Simulation summary

When the reaction As-Se + H2 → As-H + H-Se of one molecule with one As-Se bond in amorphous As2Se3 (at one 2.67 Å bond picked for a low transition state, with the attacked As bonded to 3 Se, and the leaving Se to 2 As at an angle of 108° to the bond, with the molecule beside it, before it reacts) is calculated with r2SCAN+rVV10 (remark: a learned potential made the glass), the atoms-in-molecules (AIM) charge on the As undergoing attack is 0.57 e, the q_Bader(leaving Se) is -0.43 e, the AIM charge on the attacking hydrogen atom from the reactant molecule is -0.06 e and the partial charge (Bader) on the transferred H is 0.02 e.